Bi4HgS7 (Cm)
functional: r2SCAN shifted to the HSE06 gap with spin–orbit coupling
refractive index at 589 nm nearly normal to the ab plane: 4.27
index of refraction along b at a wavelength of 589 nm: 4.80
refractive index at 589 nm for light polarized at 8° to a: 4.86

CaSn4Te5 (Immm)
functional: r2SCAN shifted to the HSE06 gap with spin–orbit coupling
RI at 589 nm (along a): 3.84
index of refraction along b at a wavelength of 589 nm: 3.18
refractive index nc at 589 nm: 3.55